First-principles data

r2SCAN run on Ca3LaP3 [P213] finished: density = 3.38 g/cc, energy above the convex hull of competing phases = -6 meV per atom, cohesion energy = 4.39 eV atom⁻¹
r2SCAN+rVV10 run on monoclinic As3 Ga2 In1 [Cc, monoclinic] finished: density = 5.46 g/cc, energy above the convex hull of competing phases = 10 meV per atom, cohesion energy = 3.38 eV atom⁻¹
r2SCAN run on orthorhombic In1 Mg2 N4 P1 [Pmn21, orthorhombic] finished: density = 4.37 g/cc, energy above the convex hull of competing phases = 8 meV per atom, cohesion energy = 4.41 eV atom⁻¹
r2SCAN run on ScPdGa [Pnma] finished: density = 7.10 g/cc, energy above the convex hull of competing phases = -45 meV per atom, cohesion energy = 4.55 eV atom⁻¹, density of states at the Fermi energy = 0.45 per eV per atom
r2SCAN run on tetragonal Au8 Mn1 [I4/mmm, tetragonal] finished: density = 17.37 g/cc, energy above the convex hull of competing phases = 11 meV per atom, cohesion energy = 3.50 eV atom⁻¹, density of states at the Fermi energy = 0.33 per eV per atom
PBEsol run on tetragonal Bi2 Ca1 La2 [P4/mbm, tetragonal] finished: density = 7.45 g/cc, energy above the convex hull of competing phases = -7 meV per atom, density of states at the Fermi energy = 0.41 per eV per atom
r2SCAN run on monoclinic Ge1 La2 Pd2 [C2/c, monoclinic] finished: density = 8.27 g/cc, energy above the convex hull of competing phases = 41 meV per atom, cohesion energy = 4.90 eV atom⁻¹, density of states at the Fermi energy = 0.24 per eV per atom
r2SCAN+rVV10 run on hexagonal Cl2 Gd1 H1 [P63/mmc, hexagonal] finished: density = 4.75 g/cc, energy above the convex hull of competing phases = -34 meV per atom, cohesion energy = 4.40 eV atom⁻¹
r2SCAN+rVV10 run on Cd8Zn3ReTe12 [P1] finished: density = 6.04 g/cc, energy above the convex hull of competing phases = 166 meV per atom, cohesion energy = 2.56 eV atom⁻¹
r2SCAN run on hexagonal Li1 Pd1 Sb1 [P63/mmc, hexagonal] finished: density = 7.31 g/cc, energy above the convex hull of competing phases = 29 meV per atom, cohesion energy = 3.32 eV atom⁻¹, density of states at the Fermi energy = 0.34 per eV per atom
r2SCAN+rVV10 run on SrPd6Ga4 [P-6m2] finished: density = 9.21 g/cc, energy above the convex hull of competing phases = -4 meV per atom, cohesion energy = 4.45 eV atom⁻¹, density of states at the Fermi energy = 0.37 per eV per atom
r2SCAN+rVV10 run on tetragonal Cl7 Mg2 Rb3 [I4/mmm, tetragonal] finished: density = 2.87 g/cc, energy above the convex hull of competing phases = -1 meV per atom, cohesion energy = 3.59 eV atom⁻¹
r2SCAN+rVV10 run on orthorhombic F5 Na1 Zn2 [Cmcm, orthorhombic] finished: density = 4.17 g/cc, energy above the convex hull of competing phases = 45 meV per atom, cohesion energy = 3.80 eV atom⁻¹
r2SCAN run on orthorhombic copper germanium sulfide [Imm2, orthorhombic] finished: density = 4.47 g/cc, energy above the convex hull of competing phases = 11 meV per atom, cohesion energy = 3.83 eV atom⁻¹; vs experiment: Cu2GeS3 (tetragonal): density 4.43 g/cm³ (300 K, low-temperature allotrope)
r2SCAN run on Ho2Hf2O7 [Fd-3m] finished: density = 9.40 g/cc, energy above the convex hull of competing phases = 48 meV per atom
r2SCAN run on D022 zirconium trialuminide [I4/mmm, tetragonal] finished: density = 4.10 g/cc, cohesion energy = 4.61 eV atom⁻¹, density of states at the Fermi energy = 0.313 per eV per atom; vs experiment: ZrAl3 (tetragonal, I4/mmm): density 4.1 g/cm³
r2SCAN run on triclinic C16 Ga1 Ta8 Zr7 [P-1, triclinic] finished: density = 10.25 g/cc, cohesion energy = 7.87 eV atom⁻¹, density of states at the Fermi energy = 0.243 per eV per atom
r2SCAN run on monoclinic Ge24 In1 Pt11 [P2/m, monoclinic] finished: density = 10.10 g/cc, energy above the convex hull of competing phases = 49 meV per atom, cohesion energy = 4.66 eV atom⁻¹, density of states at the Fermi energy = 0.34 per eV per atom
r2SCAN run on orthorhombic silicon monoselenide [Cmc21, orthorhombic] finished: density = 3.47 g/cc, energy above the convex hull of competing phases = 54 meV per atom, cohesion energy = 3.94 eV atom⁻¹
r2SCAN run on triclinic Ni5 O16 P4 [P-1, triclinic] finished: density = 4.22 g/cc, energy above the convex hull of competing phases = 53 meV per atom, cohesion energy = 5.10 eV atom⁻¹, density of states at the Fermi energy = 0.20 per eV per atom
r2SCAN run on tetragonal Mg1 Ru1 Sb1 [P4/nmm, tetragonal] finished: density = 7.00 g/cc, energy above the convex hull of competing phases = -29 meV per atom, cohesion energy = 3.88 eV atom⁻¹, density of states at the Fermi energy = 0.61 per eV per atom
r2SCAN run on tetragonal Ga2 Mg3 O6 [I4/mmm, tetragonal] finished: density = 4.34 g/cc, energy above the convex hull of competing phases = 458 meV per atom, cohesion energy = 4.68 eV atom⁻¹
r2SCAN+rVV10 run on orthorhombic C2 Si1 Ti4 [Cmcm, orthorhombic] finished: density = 4.58 g/cc, energy above the convex hull of competing phases = 48 meV per atom, cohesion energy = 6.60 eV atom⁻¹, density of states at the Fermi energy = 0.43 per eV per atom
r2SCAN+D4 run on 1T'-tantalum ditelluride [C2/m, monoclinic] finished: density = 8.92 g/cc, energy above the convex hull of competing phases = -41 meV per atom, density of states at the Fermi energy = 0.35 per eV per atom; vs experiment: density 9.16 g/cm³ (monoclinic)